v2-sregTM predicts that Li substituting for Mg (site 2 of 5) in Mg15Bi (space group P-6m2) (1 in 30) has a mean density of states in a window of roughly ±0.4 eV centred on E_F of 0.428 states/eV per atom.

optPBE-vdW gives Ti substituting for Pu (6-fold site) in Pu5Os3 (space group C2/c) (site fraction 1/20) a mean density of states in a window of roughly ±0.4 eV centred on E_F of 2.694 states/eV per atom, a spin polarisation near the Fermi level of 73.38 %, a net spin magnetisation per cell of 90.92 μ_B and a maximum site-projected spin moment of 4.949 μ_B.

PBEsol predicts that Sc2HfIn3 (space group P4/mmm) has a mean density of states in a window of roughly ±0.4 eV centred on E_F of 0.823 states/eV per atom.

r2SCAN gives Mn5B2Ga (space group I4/mcm) a mean density of states in a window of roughly ±0.4 eV centred on E_F of 0.482 states/eV per atom, a spin polarisation near the Fermi level of 0.15 % and a maximum site-projected spin moment of 2.879 μ_B.